With PBEsol, with HSE06's band energies, we obtain for Mg2HgZnS4 [I-42m] (carriers: electrons) a mobility of electrons along the most favourable axis, calculated with full matrix elements of 250 cm²/Vs, an ab-plane electron mobility μe for tetragonal, trigonal or hexagonal symmetry of 250 cm²/Vs, an electron mobility along the c axis of a tetragonal, trigonal or hexagonal crystal of 200 cm²/Vs, a μ(m*_DOS/m0)^(3/2) for electrons of 25 cm²/Vs, an electron transport lifetime τtr of 32 fs and a magnitude of the thermoelectric power α for electron doping of 10¹⁸ cm⁻³ within that model of 270 uV/K.